Simulation summary

ordered Hg$_{0.25}$Zn$_{0.75}$S$_{0.25}$Se$_{0.75}$ [P3m1, trigonal] by DFT (PBEsol) → lowest optical phonon at the zone centre (negative if imaginary) 23.79 cm⁻¹
ordered Sn$_{0.5}$Ge$_{1.5}$SiN$_{4}$ [R$\bar{3}$m, rhombohedral] by DFT (PBEsol) → lowest optical phonon at the zone centre (negative if imaginary) 116.8 cm⁻¹